Relaxed structures from a DFT study of O2 adsorbed on GaN(0001), with three Cl for every four top Ga atoms

They can include metastable forms and reference structures, such as a clean host or a free molecule. Learned potentials proposed many of the starting structures, and made any amorphous part.

A slab (Cl9Ga48H9N48O2), relaxed in r2SCAN+rVV10 with the first 57 atoms held:
116
Lattice="11.0056 0 0 -5.5028 9.5311 0 0 0 29" pbc="T T F"
H 1.829 0.009 5
H -0.906 1.589 5
H 1.829 3.167 5
H 7.332 3.187 5
H 4.597 4.766 5
H 7.332 6.345 5
H 1.829 6.364 5
H -0.906 7.943 5
H 1.829 9.522 5
N 7.339 0.003 6.02
N 4.586 1.589 5.954
N 10.085 1.589 6.02
N 1.836 3.18 6.02
N 7.339 3.174 6.02
N -0.917 4.766 5.954
N 4.582 4.766 6.02
N -3.667 6.357 6.02
N 1.836 6.351 6.02
N -0.921 7.943 6.02
N 4.586 7.943 5.954
N -3.667 9.528 6.02
Ga 3.708 0.068 6.603
Ga 0.917 1.589 6.639
Ga 6.341 1.589 6.603
Ga 3.708 3.109 6.603
Ga -1.795 3.245 6.603
Ga 0.838 4.766 6.603
Ga 6.42 4.766 6.639
Ga -1.795 6.286 6.603
Ga 3.708 6.422 6.603
Ga 0.917 7.943 6.639
Ga 6.341 7.943 6.603
Ga 3.708 9.463 6.603
N 3.668 0 8.56
N 9.171 0 8.56
N 0.917 1.589 8.56
N 6.42 1.589 8.56
N -1.834 3.177 8.56
N 3.668 3.177 8.56
N 0.917 4.766 8.56
N 6.42 4.766 8.56
N -1.834 6.354 8.56
N 3.668 6.354 8.56
N -4.586 7.943 8.56
N 0.917 7.943 8.56
Ga 1.834 0 9.198
Ga 7.337 0 9.198
Ga -0.917 1.589 9.198
Ga 4.586 1.589 9.198
Ga 1.834 3.177 9.198
Ga 7.337 3.177 9.198
Ga -0.917 4.766 9.198
Ga 4.586 4.766 9.198
Ga -3.668 6.354 9.198
Ga 1.834 6.354 9.198
Ga -0.917 7.943 9.198
Ga 4.586 7.943 9.198
N -0.915 1.587 11.142
N 4.594 1.609 11.132
N 1.822 3.176 11.141
N 4.587 4.768 11.148
N 7.321 6.338 11.134
N -0.919 7.931 11.134
N 4.584 7.952 11.135
N -3.66 9.529 11.122
N 1.802 9.521 11.137
N 7.364 3.179 11.155
N -0.909 4.768 11.157
N 1.845 6.362 11.156
Ga 3.685 0.011 11.745
Ga 9.142 0.003 11.751
Ga 0.924 1.573 11.778
Ga 6.424 1.6 11.792
Ga -1.804 3.178 11.828
Ga 3.654 3.182 11.788
Ga 6.419 4.748 11.811
Ga 0.927 4.774 11.812
Ga -1.855 6.35 11.787
Ga 3.686 6.366 11.799
Ga -4.582 7.942 11.762
Ga 0.898 7.931 11.811
N 3.706 0.03 13.654
N 9.095 0.007 13.677
N 0.945 1.538 13.717
N 6.427 1.611 13.734
N 3.636 3.189 13.727
N -1.891 6.35 13.72
N -4.577 7.95 13.693
N -1.75 3.162 13.811
N 6.414 4.722 13.761
N 0.953 4.79 13.766
N 3.717 6.398 13.763
N 0.864 7.92 13.782
Ga 4.616 8.029 14.343
Ga -3.605 9.497 14.327
Ga 7.283 0.004 14.375
Ga 10.133 1.507 14.368
Ga 4.587 1.614 14.356
Ga 1.813 3.158 14.406
Ga 7.381 3.162 14.435
Ga -0.89 4.812 14.438
Ga 4.578 4.759 14.389
Ga 7.29 6.338 14.399
Ga 1.863 6.375 14.407
Ga -0.996 7.943 14.364
O -2.911 9.015 16.143
O -1.761 8.369 16.16
Cl 5.031 9.498 16.197
Cl 4.537 1.674 16.526
Cl 1.223 2.876 16.481
Cl -0.739 5.6 16.463
Cl 6.787 6.472 16.497
Cl 7.734 3.106 16.562
Cl 4.168 4.585 16.557
Cl 2.453 6.734 16.551
Cl 1.565 9.411 16.555

A slab (Cl9Ga48H9N48O2, net moment 2 μB), relaxed in r2SCAN+rVV10 with the first 57 atoms held:
116
Lattice="11.0056 0 0 -5.5028 9.5311 0 0 0 29" pbc="T T F"
H 1.829 0.009 5
H -0.906 1.589 5
H 1.829 3.167 5
H 7.332 3.187 5
H 4.597 4.766 5
H 7.332 6.345 5
H 1.829 6.364 5
H -0.906 7.943 5
H 1.829 9.522 5
N 7.339 0.003 6.02
N 4.586 1.589 5.954
N 10.085 1.589 6.02
N 1.836 3.18 6.02
N 7.339 3.174 6.02
N -0.917 4.766 5.954
N 4.582 4.766 6.02
N -3.667 6.357 6.02
N 1.836 6.351 6.02
N -0.921 7.943 6.02
N 4.586 7.943 5.954
N -3.667 9.528 6.02
Ga 3.708 0.068 6.603
Ga 0.917 1.589 6.639
Ga 6.341 1.589 6.603
Ga 3.708 3.109 6.603
Ga -1.795 3.245 6.603
Ga 0.838 4.766 6.603
Ga 6.42 4.766 6.639
Ga -1.795 6.286 6.603
Ga 3.708 6.422 6.603
Ga 0.917 7.943 6.639
Ga 6.341 7.943 6.603
Ga 3.708 9.463 6.603
N 3.668 0 8.56
N 9.171 0 8.56
N 0.917 1.589 8.56
N 6.42 1.589 8.56
N -1.834 3.177 8.56
N 3.668 3.177 8.56
N 0.917 4.766 8.56
N 6.42 4.766 8.56
N -1.834 6.354 8.56
N 3.668 6.354 8.56
N -4.586 7.943 8.56
N 0.917 7.943 8.56
Ga 1.834 0 9.198
Ga 7.337 0 9.198
Ga -0.917 1.589 9.198
Ga 4.586 1.589 9.198
Ga 1.834 3.177 9.198
Ga 7.337 3.177 9.198
Ga -0.917 4.766 9.198
Ga 4.586 4.766 9.198
Ga -3.668 6.354 9.198
Ga 1.834 6.354 9.198
Ga -0.917 7.943 9.198
Ga 4.586 7.943 9.198
N 1.843 0.001 11.145
N 7.311 0.018 11.129
N 4.576 1.579 11.144
N 10.085 1.58 11.145
N 1.828 3.184 11.144
N 7.363 3.198 11.148
N 4.592 4.732 11.147
N -0.904 4.762 11.144
N 1.862 6.368 11.129
N 7.305 6.366 11.147
N -0.919 7.912 11.128
N 4.582 7.957 11.144
Ga 9.137 0.001 11.781
Ga 0.917 1.589 11.778
Ga 6.411 1.626 11.775
Ga -1.804 3.179 11.819
Ga 3.654 3.151 11.818
Ga 0.935 4.795 11.78
Ga 6.42 4.766 11.818
Ga -1.863 6.328 11.772
Ga 3.706 6.343 11.774
Ga 0.918 7.943 11.754
Ga 6.404 7.968 11.818
Ga -1.817 9.501 11.78
N 9.063 0.014 13.727
N 0.917 1.589 13.705
N 6.393 1.676 13.706
N 0.982 4.852 13.726
N -1.897 6.29 13.701
N 3.757 6.333 13.703
N 0.918 7.942 13.682
N -1.792 9.431 13.726
N 3.629 3.106 13.787
N -1.751 3.18 13.79
N 6.421 4.766 13.768
N 6.376 8.012 13.788
Ga 7.223 0.041 14.338
Ga 1.927 6.431 14.336
Ga -0.895 7.824 14.334
Ga 1.869 0.043 14.39
Ga 4.567 1.502 14.443
Ga 10.109 1.538 14.393
Ga 1.78 3.186 14.392
Ga 7.384 3.206 14.409
Ga 4.588 4.711 14.406
Ga -0.833 4.798 14.442
Ga 7.289 6.381 14.406
Ga 4.517 8.001 14.443
Cl 5.997 0.337 16.259
Cl 10.466 0.305 16.293
Cl 2.766 0.97 16.287
Cl 0.551 3.492 16.296
Cl -0.542 6.59 16.25
Cl 2.81 7.339 16.258
Cl 7.833 3.233 16.534
Cl 4.4 4.306 16.532
Cl 7.05 6.755 16.532
O -1.583 8.504 18.834
O -2.732 8.579 19.19
